Relaxed structures from a DFT study of As on Ga's site in Ga3AlP4 (P-43m)

They can include metastable forms and reference structures, such as a clean host or a free molecule. Learned potentials proposed many of the starting structures, and made any amorphous part.

A periodic cell (Al6AsGa17P24, charge +2), relaxed in r2SCAN:
48
Lattice="-5.4595 -5.4595 5.4595 -5.4595 5.4595 5.4595 -5.4595 0 -10.9189" pbc="T T T"
P -6.828 1.385 -6.833
P -9.571 4.111 -6.803
Ga -8.171 -2.668 -5.485
Al -10.88 0.011 -5.475
Al -5.4 0.005 -5.457
Ga -8.205 2.794 -5.432
P -9.547 -4.075 -4.087
P -12.285 -1.376 -4.082
P -6.802 -1.348 -4.116
P -9.546 1.371 -4.1
Ga -8.16 0.016 -2.776
As -10.918 -2.727 -2.726
Ga -13.671 0.017 -2.684
Ga -2.726 -0.008 -2.729
Ga -10.917 2.742 -2.73
Ga -5.463 2.723 -2.702
P -9.547 -1.374 -1.376
P -4.087 -1.371 -1.374
P -6.837 1.348 -1.356
P -12.287 1.371 -1.358
P -9.547 4.078 -1.361
Ga -8.161 -2.784 0.017
Al -10.954 0.011 0.017
Al -5.457 -0.015 -0.013
Al -0.054 0.004 -0.003
Ga -8.178 2.722 0.012
P -6.829 -1.365 1.347
P -9.537 1.338 1.349
P -9.555 -4.084 1.384
P -12.287 -1.35 1.391
P -4.124 1.374 1.37
P -6.826 4.088 1.375
Ga -5.452 -2.734 2.7
Ga -8.187 -0.022 2.729
Ga -2.745 -0.003 2.665
Ga -10.89 2.726 2.706
Ga -13.632 -0.003 2.795
Ga -5.483 2.725 2.754
P -6.818 -4.082 4.077
P -9.546 -1.365 4.11
P -4.088 -1.35 4.07
P -6.839 1.337 4.112
P -12.25 1.373 4.089
Ga -8.214 -2.783 5.441
Ga -8.196 2.723 5.449
Al -10.915 -0.015 5.473
P -9.537 1.349 6.816
P -6.827 4.08 6.821

A periodic cell (Al6AsGa17P24), relaxed in r2SCAN:
48
Lattice="-5.4595 -5.4595 5.4595 -5.4595 5.4595 5.4595 -5.4595 0 -10.9189" pbc="T T T"
P -6.898 1.266 -6.748
Ga -8.173 -2.718 -5.471
Al -5.446 -0.022 -5.436
Ga -8.203 2.739 -5.448
P -9.486 -4.182 -4.168
P -6.815 -1.374 -4.081
P -9.558 1.368 -4.089
P -4.087 1.361 -4.092
As -10.919 -2.729 -2.725
Ga -5.456 -2.735 -2.711
Ga -8.157 0.028 -2.739
Ga -2.728 -0.012 -2.731
Ga -10.918 2.735 -2.73
P -6.827 -4.099 -1.358
P -4.094 -1.365 -1.356
P -12.274 1.367 -1.369
P -6.802 1.381 -1.365
P -9.55 4.09 -1.361
P -9.462 -1.269 -1.277
Ga -8.168 -2.732 0.023
Al -10.915 0.026 0.022
Al -5.458 0.001 0
Ga -8.184 2.723 -0.002
P -12.268 -1.374 1.357
P -6.808 -1.357 1.38
P -9.549 1.381 1.377
P -4.09 1.362 1.358
P -6.821 4.093 1.356
Ga -10.907 -2.728 2.719
Ga -5.465 -2.735 2.738
Ga -13.627 -0.025 2.739
Ga -8.185 0.005 2.728
Ga -2.752 -0.028 2.717
Ga -5.458 2.726 2.714
P -6.829 -4.1 4.091
P -9.562 -1.355 4.078
P -4.109 -1.376 4.099
P -6.823 1.378 4.086
P -4.097 4.087 4.083
Ga -8.207 -2.735 5.435
Al -5.457 0.022 5.441
Al -5.471 5.439 5.439
Al -10.918 0 5.459
Ga -8.19 2.723 5.459
P -6.905 -1.281 6.743
P -9.567 1.377 6.823
P -6.826 4.089 6.821
Ga -8.213 0.025 8.198

A periodic cell (Al6AsGa17P24, charge +1, atomic moments summing to 0.5 μB), relaxed in r2SCAN with forces of up to 0.14 eV/Å left:
48
Lattice="-5.4595 -5.4595 5.4595 -5.4595 5.4595 5.4595 -5.4595 0 -10.9189" pbc="T T T"
P -6.856 1.328 -6.793
Ga -8.171 -2.695 -5.474
Al -10.894 0.013 -5.475
Al -5.419 -0.007 -5.448
Ga -8.203 2.766 -5.445
P -9.517 -4.131 -4.126
P -6.807 -1.36 -4.1
P -9.55 1.369 -4.095
Ga -8.163 0.018 -2.756
As -10.919 -2.732 -2.728
Ga -13.672 0.019 -2.704
Ga -2.727 -0.01 -2.729
Ga -10.916 2.738 -2.73
Ga -5.455 2.726 -2.719
P -4.091 -1.367 -1.364
P -12.283 1.368 -1.365
P -6.824 1.363 -1.361
P -9.546 4.085 -1.365
P -9.515 -1.328 -1.33
Ga -8.166 -2.756 0.017
Al -10.939 0.015 0.018
Al -5.46 -0.008 -0.007
Al -0.035 -0.005 -0.011
Ga -8.182 2.725 0.005
P -9.548 -4.089 1.376
P -12.279 -1.366 1.375
P -6.823 -1.359 1.364
P -9.546 1.359 1.36
P -4.109 1.367 1.363
P -6.824 4.091 1.366
Ga -5.46 -2.732 2.717
Ga -8.187 -0.004 2.73
Ga -2.749 -0.012 2.692
Ga -10.903 2.727 2.728
Ga -5.471 2.727 2.734
Ga -13.626 -0.012 2.766
P -6.825 -4.088 4.083
P -9.551 -1.36 4.094
P -4.095 -1.366 4.084
P -12.266 1.367 4.098
P -6.828 1.357 4.102
P -4.107 4.1 4.1
Ga -8.209 -2.757 5.442
Al -10.914 -0.008 5.467
Ga -8.191 2.726 5.455
P -6.861 -1.33 6.792
P -9.55 1.365 6.82
P -6.826 4.086 6.824

A periodic cell (Al6AsGa17P24, charge -2), relaxed in r2SCAN with forces of up to 0.18 eV/Å left:
48
Lattice="-5.4595 -5.4595 5.4595 -5.4595 5.4595 5.4595 -5.4595 0 -10.9189" pbc="T T T"
Ga -8.16 -0.023 -8.122
P -6.752 1.358 -6.905
Ga -8.169 -2.761 -5.476
Al -5.534 -0.006 -5.487
Ga -8.126 2.658 -5.529
Al -10.873 -0.065 -5.404
P -9.449 -4.259 -4.227
P -6.818 -1.391 -4.08
P -4.114 1.324 -4.092
P -9.515 1.37 -4.111
As -10.505 -2.233 -3.183
Ga -10.887 2.724 -2.761
Ga -5.471 -2.74 -2.702
Ga -8.175 -0.004 -2.733
Ga -2.749 -0.024 -2.721
Ga -5.453 2.72 -2.744
P -12.242 1.342 -1.4
P -6.792 1.379 -1.356
P -4.105 -1.39 -1.337
P -9.562 4.076 -1.347
P -9.42 -1.222 -1.195
Ga -8.193 -2.759 0.042
Al -10.915 0.019 0.04
Al -5.473 -0.017 0.018
Ga -8.194 2.707 0.004
P -12.263 -1.404 1.34
P -6.827 -1.384 1.4
P -4.1 1.313 1.378
P -9.551 1.374 1.41
P -6.831 4.074 1.368
Ga -13.648 -0.072 2.716
Ga -5.454 2.704 2.716
Ga -5.477 -2.743 2.755
Ga -8.176 0.002 2.763
P -6.84 -4.128 4.106
P -9.578 -1.373 4.083
P -4.097 -1.407 4.092
P -12.31 1.339 4.101
P -6.785 1.351 4.113
P -4.091 4.055 4.079
Ga -8.248 -2.777 5.449
Al -5.46 5.389 5.447
Al -10.941 -0.014 5.462
Ga -8.185 2.692 5.467
P -7.017 -1.248 6.687
P -9.597 1.368 6.826
P -6.837 4.067 6.826
Ga -8.236 0.012 8.207

A periodic cell (Al6AsGa17P24, charge -1, atomic moments summing to 0.4 μB), relaxed in r2SCAN with forces of up to 0.17 eV/Å left:
48
Lattice="-5.4595 -5.4595 5.4595 -5.4595 5.4595 5.4595 -5.4595 0 -10.9189" pbc="T T T"
P -6.911 1.217 -6.734
Ga -8.187 -2.734 -5.459
Ga -8.192 2.725 -5.459
Al -5.447 -0.034 -5.42
P -9.476 -4.235 -4.18
P -6.83 -1.376 -4.067
P -9.556 1.375 -4.094
As -10.913 -2.897 -2.719
Ga -5.465 -2.72 -2.7
Ga -8.168 0.04 -2.723
Ga -2.729 -0.006 -2.731
Ga -10.918 2.726 -2.729
P -6.838 -4.088 -1.353
P -12.28 1.374 -1.362
P -6.795 1.389 -1.369
P -9.549 4.086 -1.358
P -4.094 -1.354 -1.349
P -9.488 -1.248 -1.29
Ga -8.19 -2.697 0.007
Al -10.904 0.038 0.022
Al -5.456 0.01 0.004
Ga -8.185 2.721 0
P -12.254 -1.383 1.348
P -9.544 -4.094 1.359
P -6.818 -1.343 1.376
P -9.56 1.395 1.388
P -4.077 1.371 1.351
P -6.822 4.105 1.351
Ga -10.893 -2.72 2.72
Ga -5.477 -2.725 2.737
Ga -13.61 -0.039 2.741
Ga -8.185 0.017 2.729
Ga -2.771 -0.042 2.716
Ga -5.446 2.742 2.699
P -6.83 -4.095 4.096
P -4.124 -1.384 4.11
P -9.554 -1.34 4.085
P -6.811 1.395 4.071
Al -5.471 0.036 5.44
Al -5.471 5.426 5.421
Ga -8.182 -2.697 5.451
Al -10.92 0.01 5.456
Ga -8.188 2.722 5.456
P -6.877 -1.26 6.757
P -9.573 1.386 6.825
P -6.827 4.086 6.818
Ga -8.201 0.036 8.18
P -9.542 -1.374 9.527

A periodic cell (Al6AsGa17P24, charge -1, atomic moments summing to 0.5 μB), relaxed in r2SCAN:
48
Lattice="-5.4595 -5.4595 5.4595 -5.4595 5.4595 5.4595 -5.4595 0 -10.9189" pbc="T T T"
Ga -8.146 -0.002 -8.137
P -6.731 1.402 -6.914
P -9.545 -1.391 -6.814
Ga -8.155 -2.775 -5.488
Al -5.51 0.007 -5.489
Ga -8.136 2.658 -5.517
Al -10.912 -0.027 -5.445
P -9.445 -4.277 -4.219
P -6.83 -1.385 -4.089
P -9.528 1.346 -4.105
P -4.103 1.326 -4.084
As -10.466 -2.266 -3.199
Ga -10.889 2.717 -2.762
Ga -5.468 -2.73 -2.713
Ga -8.167 0.001 -2.712
Ga -2.735 -0.022 -2.72
Ga -5.451 2.715 -2.737
P -12.246 1.336 -1.403
P -4.103 -1.378 -1.345
P -6.797 1.373 -1.35
P -9.565 4.068 -1.345
P -9.464 -1.264 -1.212
Ga -8.185 -2.766 0.044
Al -10.937 0.011 0.046
Al -5.469 -0.017 0.018
Ga -8.195 2.71 0.009
P -12.275 -1.414 1.357
P -6.829 -1.378 1.395
P -4.099 1.318 1.381
P -9.561 1.37 1.398
P -6.829 4.079 1.365
Ga -13.638 -0.08 2.737
Ga -8.194 -0.005 2.749
Ga -5.458 2.707 2.712
Ga -5.468 -2.729 2.753
P -6.831 -4.114 4.106
P -9.572 -1.376 4.093
P -12.302 1.345 4.094
P -6.814 1.36 4.092
P -4.101 4.047 4.088
Al -5.475 5.385 5.44
Ga -8.241 -2.775 5.455
Al -10.935 -0.01 5.462
Ga -8.193 2.704 5.464
P -6.985 -1.275 6.734
P -9.591 1.371 6.827
P -6.84 4.065 6.829
Ga -8.246 0.009 8.214

A periodic cell (Al12AsGa35P48, charge +2), relaxed in r2SCAN:
96
Lattice="5.4595 10.9189 5.4595 5.4595 5.4595 -10.9189 -5.4595 10.9189 -5.4595" pbc="T T T"
Ga 2.755 16.365 -13.585
P 4.093 12.278 -12.278
P 1.365 14.998 -12.284
P 4.09 23.198 -12.275
Ga 2.744 13.648 -10.906
Al 0.06 16.365 -10.897
Ga 2.759 19.057 -10.888
P 4.088 9.56 -9.554
P 1.366 12.281 -9.559
P -1.369 15.032 -9.576
P 4.096 15.023 -9.553
P 4.085 20.487 -9.559
P 1.367 17.75 -9.534
As 5.461 8.193 -8.186
Ga 0 13.662 -8.185
Ga 5.462 13.669 -8.186
Ga 2.742 16.376 -8.174
Ga 0.004 19.114 -8.168
Ga 5.458 19.102 -8.19
Ga 2.727 21.841 -8.181
Ga 5.457 24.552 -8.19
Ga 2.708 10.954 -8.135
P 4.096 6.834 -6.823
P 1.346 9.566 -6.826
P 6.83 9.557 -6.826
P -1.381 12.288 -6.818
P 4.1 12.306 -6.82
P 1.365 15.021 -6.821
P 6.826 15.024 -6.823
P 4.092 17.755 -6.818
P 1.367 20.482 -6.822
P 6.831 20.486 -6.821
P 4.094 23.206 -6.821
Ga 8.177 13.646 -5.47
Ga -2.705 13.715 -5.486
Al 0.014 16.395 -5.457
Al 5.445 16.375 -5.468
Al 10.865 16.367 -5.475
Ga 2.726 19.115 -5.454
Ga 8.161 19.057 -5.489
Al 5.452 21.837 -5.457
Ga 2.707 8.258 -5.431
Al -0.007 10.936 -5.446
Al 5.415 10.944 -5.436
Ga 2.725 13.663 -5.448
P 1.368 6.83 -4.115
P -1.387 9.57 -4.096
P 4.099 9.564 -4.075
P -4.092 12.296 -4.092
P 1.365 12.291 -4.096
P 6.83 12.278 -4.104
P -1.348 15.021 -4.09
P 4.093 15.023 -4.093
P 9.552 15.001 -4.097
P 1.368 17.754 -4.086
P 6.801 17.753 -4.098
P 4.088 20.485 -4.093
Ga 8.168 16.366 -2.788
Ga 2.744 5.481 -2.739
Ga 0.003 8.2 -2.727
Ga 2.729 10.941 -2.718
Ga 0.021 13.657 -2.724
Ga 5.457 13.653 -2.736
Ga 2.731 16.385 -2.725
Ga -0.004 19.115 -2.728
Ga 5.438 19.116 -2.728
Ga 2.719 21.843 -2.733
P 1.364 4.11 -1.386
P 4.097 6.828 -1.359
P 1.37 9.562 -1.367
P -1.34 12.289 -1.358
P 4.106 12.293 -1.359
P 1.37 15.022 -1.363
P 6.842 15.029 -1.373
P 4.095 17.751 -1.361
P 1.361 20.494 -1.346
Al 0.049 5.487 -0.018
Ga 2.741 8.204 -0.005
Al 0.019 10.914 0.014
Al 5.461 10.92 0.002
Ga 8.188 13.648 -0.005
Ga 2.737 13.657 -0.002
Al 0.006 16.375 -0.002
Al 5.457 16.379 -0.011
Ga 2.723 19.108 -0.001
P 1.363 6.848 1.364
P 4.095 9.562 1.368
P 1.37 12.297 1.361
P 6.823 12.29 1.36
P 4.097 15.025 1.362
P 1.362 17.748 1.36
Ga 2.756 5.494 2.679
Ga 2.722 10.918 2.719
Ga 5.462 13.656 2.712
Ga 2.731 16.383 2.721
P 4.096 12.291 4.077

A periodic cell (Al12AsGa35P48), relaxed in r2SCAN with forces of up to 0.12 eV/Å left:
96
Lattice="5.4595 10.9189 5.4595 5.4595 5.4595 -10.9189 -5.4595 10.9189 -5.4595" pbc="T T T"
Ga 2.731 10.921 -13.646
Ga 0 13.653 -13.648
P 4.093 12.284 -12.273
P 1.366 15.026 -12.286
Al 0.002 10.917 -10.918
Ga 2.731 13.649 -10.917
Al -0.008 16.356 -10.895
Ga 2.736 19.11 -10.912
P 4.05 9.627 -9.604
P 1.368 12.287 -9.562
P 4.094 15.02 -9.554
P 1.358 17.747 -9.562
P 6.821 17.746 -9.555
P -1.366 15.001 -9.538
P 4.098 20.475 -9.549
Ga 0.001 8.194 -8.186
As 5.474 8.153 -8.173
Ga -2.726 10.926 -8.188
Ga 2.722 10.94 -8.176
Ga 0.006 13.643 -8.197
Ga 5.459 13.649 -8.19
Ga 2.727 16.382 -8.19
Ga 5.46 19.107 -8.188
Ga 2.728 21.84 -8.185
P 1.362 9.565 -6.821
P 6.888 9.662 -6.763
P -1.343 12.284 -6.839
P 4.096 12.293 -6.816
P 1.362 15.015 -6.832
P 6.821 15.019 -6.827
P 4.096 17.744 -6.825
P 1.362 20.474 -6.826
P 6.821 20.47 -6.828
P 4.096 23.208 -6.82
P 3.978 6.75 -6.709
Ga 2.726 2.731 -5.454
Al -0.002 5.461 -5.456
Ga -2.725 8.192 -5.462
Al -0.005 10.921 -5.454
Ga -2.69 13.663 -5.501
Ga 2.726 13.656 -5.457
Ga 8.189 13.653 -5.46
Al 0.004 16.377 -5.467
Al 5.457 16.377 -5.457
Ga 2.731 19.109 -5.46
Ga 8.186 19.102 -5.465
Ga 2.685 8.201 -5.418
Al 5.452 10.946 -5.434
P -3.991 12.213 -4.217
P 1.339 6.826 -4.078
P -1.349 9.543 -4.092
P 4.085 9.562 -4.095
P 1.359 12.289 -4.097
P 6.822 12.3 -4.084
P -1.365 15.024 -4.099
P 4.093 15.016 -4.091
P 9.55 15.027 -4.092
P 1.364 17.741 -4.106
P 6.82 17.747 -4.096
P 4.095 20.477 -4.095
Ga 0.002 2.735 -2.727
Ga 2.73 5.464 -2.735
Ga -0.008 8.182 -2.719
Ga 5.455 8.193 -2.734
Ga -2.706 10.906 -2.735
Ga 2.723 10.924 -2.725
Ga 5.452 13.646 -2.718
Ga -0.003 13.652 -2.731
Ga -2.704 16.414 -2.737
Ga 2.73 16.383 -2.731
Ga 8.159 16.363 -2.723
Ga 0.012 19.107 -2.737
P 1.369 4.103 -1.367
P 4.097 6.827 -1.367
P 1.359 9.557 -1.368
P -1.365 12.287 -1.364
P 4.09 12.281 -1.36
P 1.365 15.016 -1.369
P 6.806 15.006 -1.36
P 4.099 17.745 -1.366
P -1.346 17.758 -1.361
P 1.371 20.466 -1.383
Al 0.015 5.476 -0.008
Ga 2.733 8.197 -0.006
Al 0.001 10.919 0
Al 5.46 10.918 0.001
Ga 2.728 13.649 0.001
Al 0.005 16.377 0.002
Al 0.006 21.815 -0.027
P 1.369 6.836 1.36
P 4.098 9.555 1.364
P 6.818 12.286 1.366
P 4.093 15.016 1.365
P 1.365 17.749 1.363
Ga 2.732 10.919 2.727
P 4.099 12.283 4.095

A periodic cell (Al12AsGa35P48, charge +1, atomic moments summing to 0.5 μB), relaxed in r2SCAN:
96
Lattice="5.4595 10.9189 5.4595 5.4595 5.4595 -10.9189 -5.4595 10.9189 -5.4595" pbc="T T T"
Ga 2.755 16.361 -13.618
P 4.093 12.284 -12.278
P 1.363 15.011 -12.285
Al -0.003 10.919 -10.918
Ga 2.736 13.649 -10.913
Al 0.026 16.36 -10.893
Ga 2.751 19.082 -10.898
P 4.059 9.605 -9.588
P 1.364 12.287 -9.56
P -1.37 15.017 -9.555
P 4.094 15.021 -9.555
P 4.094 20.482 -9.555
P 1.364 17.748 -9.546
As 5.464 8.181 -8.183
Ga -2.733 10.925 -8.191
Ga 2.71 10.95 -8.157
Ga 0.001 13.655 -8.189
Ga 5.46 13.662 -8.187
Ga 2.736 16.378 -8.182
Ga 5.459 19.105 -8.189
Ga 2.729 21.843 -8.186
Ga 5.458 24.561 -8.19
P 4.037 6.786 -6.764
P 1.353 9.565 -6.825
P 6.865 9.611 -6.787
P -1.364 12.287 -6.827
P 4.097 12.3 -6.819
P 1.364 15.019 -6.826
P 6.825 15.022 -6.824
P 4.094 17.75 -6.821
P 1.366 20.481 -6.825
P 6.825 20.479 -6.824
P 4.094 23.207 -6.821
Ga 2.728 2.731 -5.461
Ga -2.731 8.191 -5.461
Al -0.006 10.929 -5.451
Ga 8.184 13.648 -5.465
Ga -2.701 13.686 -5.49
Ga 2.726 13.661 -5.452
Al 0.009 16.388 -5.463
Al 5.451 16.377 -5.463
Ga 2.729 19.114 -5.458
Ga 8.172 19.081 -5.477
Ga 2.698 8.227 -5.43
Al 5.433 10.945 -5.436
P -4.036 12.245 -4.155
P 1.356 6.828 -4.098
P -1.367 9.556 -4.095
P 4.09 9.562 -4.086
P 1.361 12.291 -4.097
P 6.825 12.29 -4.094
P -1.357 15.023 -4.097
P 4.093 15.021 -4.092
P 9.553 15.013 -4.096
P 1.368 17.748 -4.097
P 6.811 17.75 -4.096
P 4.092 20.482 -4.094
Ga 8.165 16.363 -2.756
Ga 0.002 2.735 -2.739
Ga -2.73 5.463 -2.731
Ga 2.735 5.473 -2.734
Ga 0 8.192 -2.725
Ga 5.459 8.196 -2.721
Ga 2.725 10.933 -2.722
Ga 0.008 13.656 -2.728
Ga 5.453 13.651 -2.727
Ga 2.73 16.384 -2.728
Ga 0.004 19.111 -2.735
Ga 5.448 19.114 -2.728
P 1.365 4.105 -1.376
P 4.096 6.829 -1.363
P 1.365 9.56 -1.368
P -1.351 12.287 -1.361
P 4.096 12.287 -1.359
P 1.367 15.02 -1.366
P 6.824 15.019 -1.366
P -1.358 17.749 -1.36
P 4.096 17.748 -1.362
P 1.366 20.479 -1.366
Al 0.031 5.485 -0.014
Ga 2.737 8.201 -0.005
Al 0.011 10.917 0.008
Al 5.46 10.921 0.001
Ga 2.732 13.655 0
Al 0.006 16.378 0
Al 5.456 16.379 -0.003
P 1.366 6.844 1.363
P 4.097 9.56 1.366
P 1.366 12.292 1.363
P 6.823 12.289 1.361
P 4.093 15.022 1.366
P 1.365 17.748 1.362
Ga 2.755 5.493 2.701
Ga 2.726 10.919 2.723
P 4.098 12.288 4.086
Al 5.437 10.902 5.437

A periodic cell (Al12AsGa35P48, charge -2), relaxed in r2SCAN:
96
Lattice="5.4595 10.9189 5.4595 5.4595 5.4595 -10.9189 -5.4595 10.9189 -5.4595" pbc="T T T"
Ga 0.015 13.652 -13.652
P 1.37 15.01 -12.273
Al -0.055 16.409 -10.97
Al 5.515 10.842 -10.851
Ga 2.759 13.616 -10.947
Ga -2.717 13.653 -10.921
Ga 2.726 19.113 -10.918
P 3.912 9.679 -9.657
P 1.37 12.292 -9.578
P -1.341 15.016 -9.57
P 4.096 15.007 -9.568
P 1.357 17.735 -9.577
P 4.113 20.467 -9.56
As 5.919 8.658 -8.698
Ga 0.022 8.177 -8.193
Ga -2.694 10.923 -8.194
Ga 2.671 10.925 -8.163
Ga 5.467 13.644 -8.2
Ga 0.021 13.651 -8.229
Ga 2.726 16.376 -8.212
Ga -0.002 19.097 -8.205
Ga 5.465 19.101 -8.199
Ga 2.737 21.836 -8.2
Ga 2.796 5.497 -8.112
P 4.176 6.89 -6.887
P -1.298 12.28 -6.863
P 1.371 9.522 -6.797
P 4.095 12.281 -6.83
P 1.373 15.012 -6.842
P 6.833 15.002 -6.825
P 4.106 17.729 -6.835
P 1.372 20.464 -6.839
P 6.826 20.459 -6.85
P 4.105 23.196 -6.83
P 6.928 9.725 -6.69
Al 0.019 5.449 -5.453
Ga 2.787 8.1 -5.5
Ga -2.715 8.184 -5.462
Al 0.01 10.898 -5.465
Ga -2.695 13.613 -5.498
Ga 2.735 13.644 -5.472
Ga 8.213 13.641 -5.454
Al 0 16.356 -5.476
Al 5.47 16.363 -5.456
Ga 2.745 19.1 -5.473
Ga 8.157 19.076 -5.461
Al 5.477 21.826 -5.472
Al 5.451 10.943 -5.42
P -3.949 12.1 -4.278
P 1.372 6.824 -4.105
P -1.329 9.53 -4.097
P 4.084 9.542 -4.106
P 1.365 12.285 -4.105
P 6.821 12.308 -4.078
P -1.368 15.013 -4.108
P 4.096 15.005 -4.098
P 9.557 15.017 -4.088
P 1.381 17.718 -4.128
P 6.831 17.704 -4.083
P 4.112 20.462 -4.106
Ga 2.73 5.442 -2.76
Ga 0.046 19.098 -2.759
Ga 0.019 2.721 -2.727
Ga -2.69 5.464 -2.705
Ga 0.02 8.162 -2.739
Ga -2.714 10.87 -2.745
Ga 2.728 10.905 -2.746
Ga -0.007 13.647 -2.743
Ga 5.469 13.657 -2.706
Ga -2.708 16.401 -2.723
Ga 2.739 16.372 -2.732
P 1.395 4.08 -1.381
P 4.09 6.816 -1.371
P 1.367 9.557 -1.376
P -1.372 12.278 -1.375
P 4.097 12.269 -1.367
P 1.367 15.007 -1.371
P 6.833 15.017 -1.366
P 4.109 17.732 -1.366
P -1.31 17.772 -1.374
P 1.397 20.449 -1.411
P -1.291 6.8 -1.346
Ga 2.731 8.196 -0.002
Al -0.004 10.912 -0.014
Al 5.477 10.912 -0.006
Ga 2.74 13.643 -0.003
Al 0.016 16.383 -0.001
Al 0.015 21.775 -0.042
P 1.387 6.838 1.365
P 4.114 9.554 1.355
P 1.368 12.275 1.351
P 6.84 12.277 1.357
P 4.105 15.005 1.367
P 1.387 17.733 1.372
Ga 2.739 10.91 2.725
P 4.102 12.271 4.093

A periodic cell (Al12AsGa35P48, charge -1, atomic moments summing to 0.5 μB), relaxed in r2SCAN with forces of up to 0.12 eV/Å left:
96
Lattice="5.4595 10.9189 5.4595 5.4595 5.4595 -10.9189 -5.4595 10.9189 -5.4595" pbc="T T T"
Ga 2.728 10.917 -13.635
Ga 0.004 13.659 -13.647
P 4.094 12.288 -12.277
P 1.371 15.031 -12.282
P 4.104 17.754 -12.273
Ga 2.689 19.142 -10.96
Ga 2.72 8.207 -10.926
Al 0.004 10.92 -10.92
Ga -2.728 13.649 -10.917
Ga 2.732 13.646 -10.917
Al -0.003 16.359 -10.874
Al 5.456 21.843 -10.916
P 4.016 9.672 -9.639
P 1.365 12.291 -9.56
P 4.096 15.018 -9.551
P 1.371 17.753 -9.554
P 4.077 20.474 -9.572
P -1.363 14.992 -9.533
P 6.825 17.743 -9.549
As 5.191 7.857 -8.473
Ga 0.009 8.188 -8.184
Ga -2.729 10.921 -8.184
Ga 2.726 10.95 -8.176
Ga 0.006 13.637 -8.197
Ga 5.465 13.651 -8.184
Ga 2.733 16.388 -8.187
Ga 5.442 19.114 -8.208
Ga 2.728 21.847 -8.199
Ga 2.707 5.447 -8.144
Ga 8.162 10.902 -8.147
P 6.777 9.529 -6.873
P 1.369 9.563 -6.816
P -1.33 12.278 -6.847
P 4.107 12.287 -6.811
P 1.366 15.013 -6.832
P 6.834 15.022 -6.819
P 4.108 17.745 -6.819
P 9.562 17.749 -6.806
P 1.368 20.479 -6.824
P 6.796 20.468 -6.844
P 4.099 23.206 -6.825
P 3.949 6.72 -6.634
Al 0.001 5.457 -5.452
Ga -2.731 8.194 -5.458
Al -5.432 10.918 -5.458
Al -0.002 10.915 -5.452
Al 5.496 10.892 -5.488
Ga -2.646 13.67 -5.495
Ga 2.736 13.653 -5.46
Al 0.007 16.378 -5.464
Ga 2.739 19.115 -5.46
Ga 2.692 8.202 -5.393
Ga 8.202 13.651 -5.447
Al 5.47 16.381 -5.444
P -3.891 12.182 -4.255
P 1.34 6.821 -4.068
P -1.34 9.529 -4.09
P 4.1 9.572 -4.092
P 1.366 12.288 -4.097
P 6.813 12.287 -4.102
P -1.355 15.041 -4.083
P 4.096 15.015 -4.087
P 9.555 15.04 -4.079
P 1.372 17.742 -4.111
P 6.837 17.747 -4.088
P 4.102 20.478 -4.09
Ga 0.003 2.729 -2.717
Ga 2.732 5.454 -2.73
Ga -0.004 8.171 -2.721
Ga 5.458 8.191 -2.732
Ga -2.678 10.903 -2.728
Ga 2.727 10.918 -2.727
Ga 5.448 13.628 -2.722
Ga 0 13.652 -2.731
Ga 2.732 16.384 -2.728
Ga 0.01 19.095 -2.736
P 1.375 4.099 -1.355
P 4.097 6.826 -1.364
P 1.36 9.555 -1.367
P 4.083 12.278 -1.351
P 1.367 15.02 -1.361
P 6.791 14.987 -1.356
P -1.36 17.748 -1.366
P 4.098 17.746 -1.359
P 1.361 20.46 -1.384
Al 0.014 5.487 -0.002
Ga 2.73 8.193 0.003
Al 0.003 10.921 0.002
Al 5.463 10.92 0.005
Ga 2.73 13.654 0.011
P 1.377 6.83 1.373
P 4.102 9.553 1.365
P 6.824 12.288 1.367
P 4.097 15.019 1.375
P 1.368 17.745 1.368
Ga 2.746 10.927 2.737

A periodic cell (Al6AsGa17P24, charge -2), relaxed in r2SCAN with forces of up to 0.17 eV/Å left:
48
Lattice="-5.4595 -5.4595 5.4595 -5.4595 5.4595 5.4595 -5.4595 0 -10.9189" pbc="T T T"
P -6.992 1.2 -6.782
Al -5.452 0.023 -5.509
Ga -8.221 2.746 -5.506
Ga -8.212 -2.717 -5.446
P -9.494 -4.258 -4.198
P -6.808 -1.353 -4.095
P -9.572 1.377 -4.122
P -12.24 -1.367 -4.046
Ga -8.152 0.07 -2.762
Ga -5.483 -2.709 -2.701
Ga -2.742 0.011 -2.734
Ga -10.927 2.721 -2.734
As -10.509 -3.216 -2.274
P -6.852 -4.094 -1.369
P -4.107 -1.348 -1.351
P -12.314 1.382 -1.371
P -6.781 1.413 -1.391
P -9.548 4.085 -1.384
P -9.394 -1.116 -1.225
Ga -8.202 -2.694 -0.014
Al -5.473 0.02 0.001
Al -10.919 0.066 0.006
Ga -8.198 2.717 -0.02
P -9.547 -4.092 1.345
P -12.242 -1.402 1.308
P -4.095 1.392 1.322
P -6.835 4.107 1.341
P -1.388 -1.374 1.352
P -6.817 -1.341 1.388
P -9.572 1.415 1.393
Ga -10.879 -2.712 2.699
Ga -13.614 -0.053 2.693
Ga -2.829 -0.059 2.688
Ga -8.194 0.031 2.727
Ga -5.461 2.74 2.693
Ga -5.493 -2.715 2.75
P -6.859 -4.077 4.102
P -4.157 -1.378 4.122
P -9.553 -1.343 4.084
P -6.821 1.399 4.075
Al -10.926 0.021 5.444
Al -5.497 5.428 5.406
Ga -8.144 -2.627 5.494
Al -5.542 -0.009 5.487
Ga -8.209 2.722 5.451
P -9.593 1.396 6.828
Ga -8.17 0 8.108
P -9.567 -1.343 9.492
